First-principles data

At the r2SCAN, of the electrons alone, at long wavelengths level, K2AuAs in Cmcm shows a birefringence of 0.790 and a refractive index of 2.573.
At the r2SCAN, from the optical spectrum level, TaNbS in P4/nmm shows a plasma energy of the free electrons of 3.33 eV.